First-principles data

formula  space group  system  method  cell volume per atom [Å^3/atom]
Os2SrO6  #162  (0001) in-plane biaxial strain of +0.5%  DFT (PBEsol)  14